DFT results

hexagonal ferrous sulfide (FeS) (#187), 3 GPa / PBEsol+DMFT (remark: not the ground state) / maximum long-time d-shell magnetic moment in the paramagnetic phase 1.585 Bohr magnetons / largest instantaneous d-shell moment m_inst 2.255 Bohr magnetons / quasiparticle mass renormalisation 3.232
tetragonal WFe3Ni4 (#139), 2 GPa / PBEsol+DMFT / maximum long-time d-shell magnetic moment in the paramagnetic phase 2.052 Bohr magnetons / largest instantaneous d-shell moment m_inst 2.484 Bohr magnetons
rhombohedral HfTi2Cr2N5 (#166) / PBEsol+DMFT (remark: not the ground state) / maximum long-time d-shell magnetic moment in the paramagnetic phase 1.785 Bohr magnetons / largest instantaneous d-shell moment m_inst 2.365 Bohr magnetons
rock salt vanadium mononitride / PBEsol+DMFT / maximum long-time d-shell magnetic moment in the paramagnetic phase 0.406 Bohr magnetons / largest instantaneous d-shell moment m_inst 1.774 Bohr magnetons / quasiparticle mass renormalisation 1.550